| Crystal | Case | Theory | Remark | Initial-state O 1s binding-energy shift (relative to its element's mean in the defect-free film) [eV] | Initial-state O 1s binding-energy shift (relative to the same atom without the defect) [eV] |
|---|---|---|---|---|---|
| amorphous InGaZnO₄ (a-InGaZnO₄) | O atom (bonded to 1 In, 1 Ga and 1 Zn; 3.08 Å from the defect) at an O vacancy holding one H (charge -1; as H on metal; the missing O was bonded to 2 In, 1 Ga and 1 Zn; nearest metals In at 1.6 Å, In at 2.0 Å, Zn at 2.2 Å, Ga at 3.3 Å and Ga at 3.4 Å) | r2SCAN | not checked against measurements; a learned potential made the glass; metals trap two of the electrons, and in HSE06 such forms are almost never as stable as charge +1; without the cell's charged background, about 0.2 eV higher per unit of positive charge; with the core hole its sign may differ | -0.62 | -0.13 |